Computed values

Task: estimate the r2SCAN meta-GGA result for interstitial Au in β-Si3N4 (P63/m).
Answer: nearest-neighbour Au–N distance, charge state +1 2.37 Å and nearest-neighbour Au–Si distance, charge state -1 2.62 Å